Calculated properties

Q: What does DFT (r2SCAN) give for CdZn5SSe5 (Pm)?
A: The static relative permittivity is 10.

Q: What does DFT (PBEsol) give for Na2HgSiSe4 (I-42m)?
A: The static relative permittivity is 17.